Calculated properties

Compound, Space group, Case, Method, Result
SrTiAs₂O₈, C2/c, cell parameters taken from SrTiP₂O₈, GGA-PBEsol, CBM effective mass 1.51 m_0
InLaS₂, R3̄m, -, r²SCAN, formation energy per atom -0.90 eV/atom
LiScRhSb, F4̄3m, -, AM05, elastic stiffness coefficient c44 86.97 GPa; Poisson's ratio (Voigt–Reuss–Hill average) 0.274; v_L (polycrystal) 5.316 km s⁻¹; v_t (polycrystal) 2.967 km s⁻¹; Debye temperature Θ_D from the average sound velocity 389.6 K
Ba2ZnBi2, Ibam, +2.4% uniaxial strain along [010], r²SCAN, strain energy 3.562 meV atom⁻¹; σ_uniaxial (tensile > 0) 1.287 GPa
RbAuF6, R-3, -, G0W0+BSE, binding energy of the lowest zero-momentum exciton 4.546 eV; lowest bright exciton energy 5.101 eV
C₄H₆Se, C2/c, -, r²SCAN+D3(BJ), cell volume per atom 10.9 Å^3/atom
Co₂AlGa₂, P3̄m1, -, DFT-LDA, calculated electronic band gap 0.00 eV
1T-SnSe₂, P3̄m1, +1.5% biaxial strain parallel to (101̄0), MS-PBEl, harmonic average of the effective mass of holes over crystal directions 0.462 m_0